DFT results

Calculations on RuSi [P2_1/c] with GGA-PBEsol yield an EPC constant λ of 0.419 and an electronic mean free path at T = 300 K of 4.035 nm.